With HSE06 on r2SCAN geometries, we obtain for an O atom (bonded to 1 In and 2 Ga; 2.74 Å from the defect) at an O vacancy holding one H (charge -1; as H on metal; the missing O was bonded to 2 Ga and 1 Zn; nearest metals Ga at 1.6 Å, Zn at 1.6 Å, Ga at 1.9 Å, Zn at 3.6 Å and Ga at 3.8 Å) in non-crystalline InGaZnO4 (remark: such values missed their lab check; a learned potential made the glass; metals trap two of the electrons, and in HSE06 such forms are almost never as stable as charge +1; includes a lasting rearrangement of the glass) a quadrupole coupling C_Q of ¹⁷O of 6.04 MHz.